Simulation summary

| formula | symmetry | case | method | remark | result |
|---|---|---|---|---|---|
| Hf$_5$Ag | No. 123 | - | TM | - | E$_f$ 0.00 eV atom⁻¹ |
| MgCd$_2$ZnTe$_4$ | No. 111 | - | PBEsol | - | average electron effective mass 0.09 m_0 |
| Sr$_2$Ga$_3$Al | No. 187 | - | HSE06 | - | cell volume per atom 26.6 A^3/atom |
| CsAgOsO$_4$ | No. 82 | with the lattice vectors of CsNaOsO$_4$ | r²SCAN+D3(BJ) | without LO-TO splitting | highest phonon wavenumber at q = 0 (without LO–TO splitting) 870 cm^-1 |
| Mg$_3$Cd$_2$O$_5$ | No. 166 | with the lattice vectors of Mg$_3$Zn$_2$O$_5$ | HSE06 | - | calculated lowest direct bandgap 4.156 eV |
| PdRh$_3$Co$_6$ | No. 38 | - | BEEF-vdW | doubtful: it includes the strain energy of another functional's geometry | E$_f$ 0.10 eV atom⁻¹ |
| Y$_2$Al$_2$Se | No. 166 | with the lattice vectors of Y$_2$Ga$_2$Se | HSE06 | - | calculated band gap 0.00 eV |
| KVBr$_5$Cl | No. 44 | - | r2SCAN | - | E$_f$ -1.23 eV atom⁻¹ |
| Bi$_2$In$_2$S$_5$O | No. 1 | (010) in-plane biaxial strain of -2.25% | r2SCAN | - | static dielectric constant 40.3 |
| ScHf$_3$Ti$_2$ | No. 189 | - | r2SCAN | - | E$_f$ 0.03 eV atom⁻¹ |
| Y$_4$NS$_3$ | No. 139 | - | HSE06 | - | lowest zone-center optical phonon frequency (negative if imaginary) 84.14 cm^-1 |
| LaCuTe$_2$ | No. 113 | - | PBEsol | - | cell volume per atom 31.0 A^3/atom |